DFT results

1. Hg2SeTe in P3m1, [11-20] axis strained uniaxially by +1%: HSE06 hybrid DFT (remark: doubtful: the gap is so narrow that the bands may be crossed or inverted) calculated smallest direct gap 0.053 eV